Simulation summary

1. bare Mo(110), Si atom (in SiH; bonded to H, and to 4 Mo of the surface) of the adsorbed product of the step SiH2* → SiH* + H* (earlier: SiH4 dissociates at its bond to H, then the fragment gives H to the face), coverage 0.89 per nm²: r²SCAN+rVV10 (remark: the product may have lower forms) bond length Si-H 1.49 Å, shortest bond length Si-Mo (to the surface) 2.44 Å, longest bond length Si-Mo (to the surface) 2.88 Å, height above the adsorbate-free surface's top heavy atom 1.9 Å
2. MoO2(N(CH3)2)Br + SiH3Br channel of the bimolecular gas-phase MoO2Br2 + SiH3N(CH3)2 reaction: ωB97M-V//ωB97X-D3(BJ) (remark: not checked against measurements) reaction enthalpy at 298 K -25.4 kJ/mol, Gibbs energy of reaction at 100 °C and 1 bar -21.6 kJ/mol, Gibbs energy of reaction at 200 °C and 1 bar -20.4 kJ/mol, Gibbs energy of reaction at 300 °C and 1 bar -19.2 kJ/mol, Gibbs energy of reaction at 400 °C and 1 bar -18.0 kJ/mol
3. amorphous SiO2 with 4.1×10¹⁴ OH/cm², reaction O-[C6H15Si]* + Hf(NMe2)4 → O-Hf(NMe2)3* + [C6H15Si]NMe2 (Hf(NMe2)4 = tetrakis(dimethylamido)hafnium) at a full inhibitor layer of butyl(dimethylamino)dimethylsilane (bound by SiMe2(nBu)(NMe2) + H* → SiC6H15* + C2H7N; 2.1 per nm²), less one molecule per cell,, surface cell area 1.45 nm², p = 10 Pa: transition-state theory on r²SCAN+rVV10 (remark: not checked against measurements; an unconfirmed saddle; one patch of a glass that a learned potential made; the slab has a lower form; with estimated vibrations) log10 of the net rate per site in s⁻¹, ignoring competing reactions (150 °C) -16.2, log10 of the net rate per site in s⁻¹, ignoring competing reactions (250 °C) -14.1, log10 of the net rate per site in s⁻¹, ignoring competing reactions (350 °C) -12.7
4. Chevrel-phase Mo3Te4, r2SCAN-relaxed structure: r²SCAN with spin–orbit coupling + Boltzmann transport with a constant mean free path (remark: the same calculation in r2SCAN missed its lab check; its Fermi surface is small, so slight doping could change this greatly; the mean Hall coefficient's sign depends on the scattering that is assumed) apparent carrier density from the size of the mean Hall coefficient at 295 K 0.339 ×10²² cm⁻³, Hall mobility at 295 K per nm of mean free path 1.18 cm²/(V s)
5. gaseous Co(C2H4)2⁻, triplet, anion of: bis(ethylene)cobalt: ωB97X-D3(BJ) shortest Co-C distance (center to ligand) 1.968 Å, longest Co-C distance (center to ligand) 1.975 Å, C2H4-Co-C2H4 angle 151 degrees
6. SiO2 glass with six Si atoms per OH group (represented by Si36O75H6), one He atom, transition-state structure in one cell's limiting constriction, whose centre lies 2.49 Å from the nearest atom of the undistorted network, shortest contact 2.55 Å from guest He to host O: r²SCAN+rVV10 (remark: the glass is a bond-switching model) harmonic wavenumber of the guest with the glass held still (highest mode) 320 cm-1, harmonic wavenumber of the guest with the glass held still (2nd highest mode) 170 cm-1
7. surface decomposition of SiHCl2* to SiHCl* + Cl* on the Si termination of tetragonal-phase WSi2(112): harmonic transition-state theory on r²SCAN+rVV10//rev-vdW-DF2 (remark: the same calculation in rev-vdW-DF2 missed its lab check on barriers; the surface itself rearranges) log10 of the forward rate constant in s⁻¹ (200 °C) 5.8, log10 of the forward rate constant in s⁻¹ (300 °C) 7.0, log10 of the forward rate constant in s⁻¹ (400 °C) 7.7, log10 of the backward rate constant in s⁻¹ (300 °C, per site at unit coverages) 2.5
8. one Rh atom on free-standing monolayer h-BN with a four-atom hole (one B and its three neighbours), where it lands: r²SCAN+rVV10 (remark: this method missed its lab check) distance from the sheet's mid-plane 0.00 Å
9. dissociation of adsorbed CH3C into adsorbed CH2C and H on Rh(211): rev-vdW-DF2 C-H distance in the transition state (breaking bond) 1.60 Å, magnitude of the transition state's imaginary frequency (rigid slab) 887 cm-1, net Bader charge on the adsorbate in the transition state -0.28 e, zero-point correction to the forward barrier -0.13 eV
10. Cu (space group Fm-3m), solute Ru on the (100) surface, unreconstructed, with the step along [011], on the vicinal (9 -1 1) surface with terraces 11.4 Å wide, one Ru per 7.6 Å of step, with Ru in place of a top-layer Cu atom in the terrace's middle: DFT (PBEsol) height above the unrelaxed terrace -0.02 Å, shortest Ru-Cu distance 2.52 Å
11. monoclinic hafnia (space group P2_1/c), H_i–F_O complex, 3-fold Hf-coordinated O site, mean distance 2.08 Å, total magnetic moment 1 μB for q = +1 and 0 μB for q = 0, metastable configuration for q = +1: r2SCAN meta-GGA (remark: one charge is never the lowest (negative U); one vibration describes it poorly; the host also self-traps holes; such barriers missed their lab check, and real ones can be far lower) classical capture barrier from the configuration-coordinate curves (hole capture at charge 0) 0.00 eV, Marcus capture barrier (hole capture at charge 0) 0.02 eV
12. tetragonal titanium trialuminide (space group I4/mmm), chemical (antisite) disorder, D0₂₂-type, Bragg-Williams order parameter 0.75, ordered: 1, random: 0: r²SCAN on PBEsol geometries rough share of the projected density of states at the Fermi level (on Ti) 86 %, rough share of the projected density of states at the Fermi level (on Al) 14 %